Computed values

amorphous Ga-Zn oxide (Ga:Zn = 5:1), O atom (bonded to 3 Ga; 3.25 Å from the defect) at interstitial H (charge -1; as a hydroxyl; nearest metals Ga at 2.5 Å, Ga at 2.8 Å, Ga at 2.8 Å, Ga at 2.8 Å and Zn at 3.2 Å)
functional: LAK on r2SCAN geometries
remark: such values missed their lab check; a learned potential made the glass; metals trap two of the electrons
electric quadrupole coupling constant C_Q of the O-17 nucleus: 5.74 MHz

amorphous phase of In-Ga-Zn-O with 1:3:6 cation stoichiometry, O atom (bonded to 1 Ga and 3 Zn; 2.96 Å from the defect) at interstitial H (charge -1; as H on metal; nearest metals Zn at 1.7 Å, Zn at 1.7 Å, Zn at 3.1 Å, Zn at 3.1 Å and Zn at 3.3 Å)
functional: HSE06 on r2SCAN geometries
remark: such values missed their lab check; a learned potential made the glass; usually not the lowest form at this charge; the sign means little, as η is near 1
electric quadrupole coupling constant C_Q of the O-17 nucleus: -2.21 MHz

amorphous ternary oxide containing indium and gallium in a mole ratio of 1 to 2, O atom (bonded to 3 Ga; 3.95 Å from the defect) at interstitial H (charge -1; as H on metal; nearest metals In at 1.8 Å, Ga at 1.9 Å, Ga at 2.6 Å, In at 2.7 Å and Ga at 3.2 Å)
functional: r²SCAN
remark: such values missed their lab check; a learned potential made the glass; usually not the lowest form at this charge
electric quadrupole coupling constant C_Q of the O-17 nucleus: 6.11 MHz
quadrupolar asymmetry parameter ηQ: 0.20

amorphous ternary oxide containing gallium and zinc in a mole ratio of 1 to 1, O atom (bonded to 1 Ga and 3 Zn at 1.88 to 2.34 Å), quenched sample no. 4, free of defects
functional: r2SCAN with semicore states
remark: such values missed their lab check; a learned potential made the glass
electric quadrupole coupling constant C_Q of the O-17 nucleus: 2.55 MHz

amorphous ternary oxide containing indium and zinc in a mole ratio of 2 to 1, O atom (bonded to 3 In and 1 Zn; 3.44 Å from the defect) at an O vacancy (charge 0; the missing O was bonded to 4 In; nearest metals In at 1.4 Å, In at 2.0 Å, In at 2.4 Å, In at 2.8 Å and Zn at 3.7 Å)
functional: r²SCAN
remark: such values missed their lab check; a learned potential made the glass
electric quadrupole coupling constant C_Q of the O-17 nucleus: -1.75 MHz
quadrupolar asymmetry parameter ηQ: 0.86

amorphous phase of In-Ga-Zn-O with 2:1:3 cation stoichiometry, O atom (bonded to 2 In and 1 Zn; 3.30 Å from the defect) at an O vacancy (charge +2; the missing O was bonded to 2 In and 2 Zn; nearest metals In at 2.4 Å, In at 2.4 Å, Zn at 2.6 Å, Zn at 3.4 Å and Zn at 3.5 Å)
functional: LAK on r2SCAN geometries
remark: such values missed their lab check; a learned potential made the glass
electric quadrupole coupling constant C_Q of the O-17 nucleus: 5.15 MHz

amorphous phase of In-Ga-Zn-O with 1:3:2 cation stoichiometry, O atom (bonded to 2 Ga and 1 Zn at 1.81 to 2.01 Å), quenched sample no. 6, free of defects
functional: r2SCAN with semicore states
remark: such values missed their lab check; a learned potential made the glass
electric quadrupole coupling constant C_Q of the O-17 nucleus: 6.21 MHz

amorphous In-Zn oxide (In:Zn = 1:3), O atom (neighbours Zn at 2.01 Å (which has 4 O), Zn at 2.04 Å (3 O), Zn at 2.05 Å (4 O), Zn at 2.10 Å (4 O), Zn at 2.44 Å (5 O); 3.21 Å from the defect) at an O vacancy with one H 2.2 Å away (charge -1; as H on metal; the missing O was bonded to 1 In and 3 Zn; the metals nearest to the vacant site are Zn at 1.6 Å, In at 1.9 Å, Zn at 2.1 Å, Zn at 2.2 Å and Zn at 3.2 Å)
functional: r²SCAN
remark: such values missed their lab check; a learned potential made the glass; the structure isn't a minimum in HSE06; it may ionize in a larger cell; metals trap two of the electrons, and in HSE06 such forms are almost never as stable as charge +1
electric quadrupole coupling constant C_Q of the O-17 nucleus: -3.99 MHz
quadrupolar asymmetry parameter ηQ: 0.77

amorphous ternary oxide containing indium and gallium in a mole ratio of 1 to 1, O atom (bonded to 2 In and 1 Ga; 3.19 Å from the defect) at interstitial H (charge -1; as H on metal; nearest metals Ga at 1.6 Å, In at 2.0 Å, Ga at 2.7 Å, In at 2.7 Å and Ga at 3.3 Å)
functional: r²SCAN
remark: such values missed their lab check; a learned potential made the glass; usually not the lowest form at this charge
electric quadrupole coupling constant C_Q of the O-17 nucleus: 5.15 MHz
quadrupolar asymmetry parameter ηQ: 0.61

amorphous phase of In-Ga-Zn-O with 5:1:6 cation stoichiometry, O atom (bonded to 1 In, 1 Ga and 1 Zn; 2.98 Å from the defect) at an O vacancy (charge +2; the missing O was bonded to 2 In and 2 Zn; nearest metals Zn at 2.2 Å, In at 2.2 Å, Zn at 2.6 Å, In at 2.6 Å and Ga at 3.3 Å)
functional: LAK on r2SCAN geometries
remark: such values missed their lab check; a learned potential made the glass
electric quadrupole coupling constant C_Q of the O-17 nucleus: 4.69 MHz

amorphous In-Ga-Zn oxide (In:Ga:Zn = 2:1:1), O atom (bonded to 3 In and 1 Ga; 2.98 Å from the defect) at an O vacancy holding two H (charge 0; as two H on metals; the missing O was bonded to 3 In; nearest metals In at 1.9 Å, In at 2.1 Å, In at 2.3 Å, In at 3.1 Å and Ga at 3.4 Å)
functional: r²SCAN
remark: such values missed their lab check; a learned potential made the glass
electric quadrupole coupling constant C_Q of the O-17 nucleus: 1.18 MHz
quadrupolar asymmetry parameter ηQ: 0.78

amorphous ternary oxide containing gallium and zinc in a mole ratio of 1 to 2, O atom (bonded to 1 Ga and 3 Zn; 3.30 Å from the defect) at interstitial H (charge +1; as a hydroxyl; nearest metals Zn at 2.3 Å, Zn at 2.5 Å, Ga at 2.6 Å, Zn at 2.8 Å and Ga at 2.9 Å)
functional: r²SCAN
remark: such values missed their lab check; a learned potential made the glass; includes a lasting rearrangement of the glass; the sign means little, as η is near 1
electric quadrupole coupling constant C_Q of the O-17 nucleus: -1.93 MHz
quadrupolar asymmetry parameter ηQ: 0.98

amorphous ternary oxide containing indium and zinc in a mole ratio of 1 to 1, O atom (bonded to 3 In and 1 Zn at 2.05 to 2.40 Å), quenched sample no. 5, free of defects
functional: LAK on r2SCAN geometries
remark: such values missed their lab check; a learned potential made the glass
electric quadrupole coupling constant C_Q of the O-17 nucleus: 3.54 MHz

amorphous ternary oxide containing indium and gallium in a mole ratio of 2 to 1, O atom (bonded to 2 In and 1 Ga at 1.81 to 2.28 Å), quenched sample no. 8, free of defects
functional: LAK on r2SCAN geometries
remark: such values missed their lab check; a learned potential made the glass
electric quadrupole coupling constant C_Q of the O-17 nucleus: 4.70 MHz

amorphous phase of In-Ga-Zn-O with 10:1:1 cation stoichiometry, O atom (bonded to 2 In and 1 Ga; 1.91 Å from the defect) at interstitial H (charge -1; as a hydroxyl; nearest metals In at 2.4 Å, In at 2.7 Å, In at 2.8 Å, Ga at 2.9 Å and In at 3.4 Å)
functional: LAK on r2SCAN geometries
remark: such values missed their lab check; a learned potential made the glass; the structure isn't a minimum in HSE06; it may ionize in a larger cell; metals trap two of the electrons, and in HSE06 such forms are almost never as stable as charge +1; includes a lasting rearrangement of the glass
electric quadrupole coupling constant C_Q of the O-17 nucleus: 4.97 MHz

amorphous phase of In-Ga-Zn-O with 2:3:1 cation stoichiometry, O atom (bonded to 3 In and 1 Zn at 1.97 to 2.36 Å), quenched sample no. 6, free of defects
functional: r2SCAN with semicore states
remark: such values missed their lab check; a learned potential made the glass
electric quadrupole coupling constant C_Q of the O-17 nucleus: -1.62 MHz

amorphous ternary oxide containing gallium and zinc in a mole ratio of 2 to 1, O atom (bonded to 2 Ga and 1 Zn; 3.83 Å from the defect) at interstitial H (charge -1; as a hydroxyl; nearest metals Ga at 2.4 Å, Ga at 2.6 Å, Ga at 2.9 Å, Zn at 3.0 Å and Ga at 3.1 Å)
functional: r²SCAN
remark: such values missed their lab check; a learned potential made the glass; metals trap two of the electrons
electric quadrupole coupling constant C_Q of the O-17 nucleus: 5.55 MHz
quadrupolar asymmetry parameter ηQ: 0.60

amorphous ternary oxide containing indium and gallium in a mole ratio of 1 to 5, O atom (bonded to 3 Ga at 1.82 to 1.88 Å) (the lower in coupling of 2 such), quenched sample no. 4, free of defects
functional: LAK on r2SCAN geometries
remark: such values missed their lab check; a learned potential made the glass
electric quadrupole coupling constant C_Q of the O-17 nucleus: 3.92 MHz

amorphous ternary oxide containing indium and zinc in a mole ratio of 1 to 2, O atom (bonded to 1 In and 3 Zn; 2.94 Å from the defect) at an O vacancy holding one H (charge +1; as H on metal; the missing O was bonded to 1 In and 3 Zn; nearest metals Zn at 1.7 Å, Zn at 2.0 Å, Zn at 2.3 Å, In at 2.8 Å and In at 3.1 Å)
functional: LAK on r2SCAN geometries
remark: such values missed their lab check; a learned potential made the glass; includes a lasting rearrangement of the glass
electric quadrupole coupling constant C_Q of the O-17 nucleus: -1.53 MHz

amorphous phase of In-Ga-Zn-O with 4:1:1 cation stoichiometry, O atom (bonded to 1 In, 1 Ga and 2 Zn; 2.55 Å from the defect) at an O vacancy holding one H (charge -1; as H on metal; the missing O was bonded to 3 In and 1 Zn; nearest metals In at 1.9 Å, Zn at 2.2 Å, In at 2.3 Å, In at 2.5 Å and Ga at 3.2 Å)
functional: LAK on r2SCAN geometries
remark: such values missed their lab check; a learned potential made the glass; it may ionize in a larger cell; metals trap two of the electrons, and in HSE06 such forms are almost never as stable as charge +1; the sign means little, as η is near 1
electric quadrupole coupling constant C_Q of the O-17 nucleus: 2.43 MHz

amorphous ternary oxide containing gallium and zinc in a mole ratio of 1 to 5, O atom (bonded to 1 Ga and 2 Zn; 3.22 Å from the defect) at interstitial H (charge +1; as a hydroxyl; nearest metals Zn at 2.3 Å, Zn at 2.4 Å, Zn at 2.4 Å, Ga at 2.6 Å and Zn at 3.1 Å)
functional: r²SCAN
remark: such values missed their lab check; a learned potential made the glass; includes a lasting rearrangement of the glass
electric quadrupole coupling constant C_Q of the O-17 nucleus: 4.21 MHz
quadrupolar asymmetry parameter ηQ: 0.71

amorphous phase of In-Ga-Zn-O with 3:1:1 cation stoichiometry, O atom (bonded to 4 In; 2.64 Å from the defect) at an O vacancy (charge 0; the missing O was bonded to 3 In and 1 Zn; nearest metals In at 2.0 Å, In at 2.1 Å, Zn at 2.5 Å, In at 2.7 Å and Zn at 2.9 Å)
functional: LAK on r2SCAN geometries
remark: such values missed their lab check; a learned potential made the glass; it may ionize in a larger cell; the sign means little, as η is near 1
electric quadrupole coupling constant C_Q of the O-17 nucleus: 2.63 MHz

amorphous ternary oxide containing indium and zinc in a mole ratio of 1 to 5, O atom (bonded to 1 In and 3 Zn; 3.37 Å from the defect) at interstitial H (charge -1; as a hydroxyl; nearest metals Zn at 2.5 Å, Zn at 2.5 Å, Zn at 2.5 Å, Zn at 2.6 Å and Zn at 3.1 Å)
functional: HSE06 on r2SCAN geometries
remark: such values missed their lab check; a learned potential made the glass; it may ionize in a larger cell; metals trap two of the electrons, and in HSE06 such forms are almost never as stable as charge +1
electric quadrupole coupling constant C_Q of the O-17 nucleus: -2.70 MHz

amorphous In-Ga-Zn oxide (In:Ga:Zn = 1:1:4), O atom (neighbours Zn at 1.94 Å (which has 4 O), Zn at 1.98 Å (4 O), Zn at 2.01 Å (4 O), Zn at 2.17 Å (5 O); 2.06 Å from the defect) at an O vacancy (charge +2; the missing O was bonded to 4 Zn; nearest metals Zn at 1.9 Å, Zn at 2.0 Å, Zn at 2.2 Å, Zn at 2.5 Å and Zn at 3.4 Å)
functional: LAK on r2SCAN geometries
remark: such values missed their lab check; a learned potential made the glass; includes a lasting rearrangement of the glass; the sign means little, as η is near 1
electric quadrupole coupling constant C_Q of the O-17 nucleus: -2.79 MHz
quadrupolar asymmetry parameter ηQ: 0.98

amorphous phase of In-Ga-Zn-O with 5:1:3 cation stoichiometry, O atom (bonded to 2 In and 2 Zn; 3.77 Å from the defect) at an O vacancy (charge +2; the missing O was bonded to 1 In and 3 Zn; nearest metals Zn at 2.2 Å, In at 2.2 Å, Zn at 2.3 Å, Zn at 2.3 Å and In at 2.8 Å)
functional: r²SCAN
remark: such values missed their lab check; a learned potential made the glass; the sign means little, as η is near 1
electric quadrupole coupling constant C_Q of the O-17 nucleus: -1.70 MHz
quadrupolar asymmetry parameter ηQ: 0.96

amorphous phase of In-Ga-Zn-O with 1:2:1 cation stoichiometry, O atom (bonded to 1 In, 1 Ga and 1 Zn; 2.40 Å from the defect) at interstitial H (charge +1; as a hydroxyl; nearest metals In at 2.6 Å, Zn at 2.7 Å, In at 2.8 Å, Zn at 2.9 Å and In at 3.0 Å)
functional: HSE06 on r2SCAN geometries
remark: such values missed their lab check; a learned potential made the glass; the sign means little, as η is near 1
electric quadrupole coupling constant C_Q of the O-17 nucleus: -3.55 MHz

InGaZnO4 in the amorphous phase, O atom (bonded to 1 Ga and 2 Zn; 1.65 Å from the defect) at interstitial H (charge +1; as a hydroxyl; nearest metals Zn at 2.6 Å, In at 2.6 Å, Ga at 2.6 Å, In at 2.7 Å and Zn at 2.8 Å)
functional: HSE06 on r2SCAN geometries
remark: such values missed their lab check; a learned potential made the glass; includes a lasting rearrangement of the glass
electric quadrupole coupling constant C_Q of the O-17 nucleus: -3.52 MHz

amorphous ternary oxide containing indium and zinc in a mole ratio of 5 to 1, O atom (bonded to 4 In; 3.23 Å from the defect) at interstitial H (charge +1; as a hydroxyl; nearest metals In at 2.6 Å, In at 2.8 Å, In at 2.9 Å, In at 2.9 Å and In at 3.1 Å)
functional: r²SCAN
remark: such values missed their lab check; a learned potential made the glass
electric quadrupole coupling constant C_Q of the O-17 nucleus: 1.90 MHz
quadrupolar asymmetry parameter ηQ: 0.76

amorphous phase of In-Ga-Zn-O with 1:4:1 cation stoichiometry, O atom (bonded to 1 In, 1 Ga and 2 Zn at 1.91 to 2.11 Å), quenched sample no. 7, free of defects
functional: LAK on r2SCAN geometries
remark: such values missed their lab check; a learned potential made the glass
electric quadrupole coupling constant C_Q of the O-17 nucleus: -1.78 MHz

amorphous ternary oxide containing indium and gallium in a mole ratio of 3 to 1, O atom (bonded to 3 In and 1 Ga at 1.86 to 2.45 Å), quenched sample no. 7, free of defects
functional: r2SCAN with semicore states
remark: such values missed their lab check; a learned potential made the glass
electric quadrupole coupling constant C_Q of the O-17 nucleus: 2.46 MHz